First-principles data

Mg$_{16}$GeC$_7$ in #225
functional: r²SCANh
calculated band gap with spin-orbit coupling: 0.62 eV
density: 2.66 g/cm³
energy above competing phases: 216 meV/atom

Mg2ZnTe3 in Cc, (010) surface
functional: r2SCAN
semilocal electron affinity: 3.37 eV
semilocal ionisation energy: 5.94 eV

Ba$_2$DySbO$_6$ in #225, (111) surface plane
functional: r2SCAN
surface energy: 1.7 J/m2

Sc3Zr2Sb3 in P63/mcm
functional: r²SCAN+rVV10
mean energy of a set of vacancies: 1.99 eV

ScZr$_4$N$_4$ in #87, (310) surface plane
functional: r2SCAN
remark: on (310), next to Sc and Zr
energy of NH3's fragments side by side in r2SCAN: -2.15 eV

Li$_2$CaSiO$_4$ in #31
functional: HSE06
calculated least direct gap: 7.16 eV

In$_3$Se$_2$S$_2$ in #12
functional: r²SCAN+rVV10
net magnetic moment: 0.0 μB/atom

Cr$_2$Ru in #227
functional: r2SCAN
formation energy: 0.2 eV/atom

La2MnSb4 in P-4m2
functional: r²SCAN+rVV10
shear modulus: 30 GPa
Young's modulus: 77 GPa

KZrS2 in R-3m
functional: r²SCAN+rVV10
bulk modulus: 64 GPa

BaPdTl in #57
functional: r2SCAN
bulk modulus: 41 GPa

Li$_2$SrI$_4$ in #12, (201) surface plane
functional: r²SCAN+rVV10
surface energy: 0.2 J/m2

V$_2$InN in #194, neutral In vacancy
functional: r2SCAN
change of the net moment by a vacancy: 0.00 μB

BaIrAl$_3$ in #74, (010) surface plane
functional: r²SCAN+rVV10
surface energy: 1.2 J/m2

Cu$_3$SbTe$_4$ in #121
functional: r²SCAN+rVV10
density: 6.23 g/cm³
energy above competing phases: 28 meV/atom
cohesive energy: 3.21 eV/atom
states at Fermi level: 0.25 per eV per atom

Y$_5$Ir$_2$ in #15
functional: r2SCAN
formation energy: -0.7 eV/atom

Ac3AlSe6 in Cmc21, (110) surface
functional: r²SCAN+rVV10
ionization energy: 4.8 eV

cementite-type Pd$_3$Si
functional: r2SCAN
net magnetic moment: 0.0 μB/atom

CdGa$_4$As$_4$S in #160
functional: r²SCAN+rVV10
net magnetic moment: 0.0 μB/atom

CaHfN$_2$ in #166, carriers: holes
functional: HSE06 without spin-orbit coupling, averaged at 300 K, over all directions
mean hole mass in HSE06 without spin-orbit coupling: 0.49 mₑ

TiFeSi in Pnma
functional: r2SCAN
formation energy: -0.6 eV/atom

CaY$_2$O$_4$ in #227
functional: r²SCAN+rVV10
mean electron effective mass: 0.71 m_e

NaY4Se5 in Immm
functional: r2SCAN
bulk modulus: 70 GPa

SrTeO$_4$ in #60, (010) surface plane
functional: r2SCAN
adsorption energy of H2O by the try's functional: -0.98 eV